Task: estimate the r2SCAN+rVV10 result for FrCdP (P4/nmm).
Answer: ab-plane hole mass 0.40 m0 and c-axis hole mass m$_h$,c 16 m0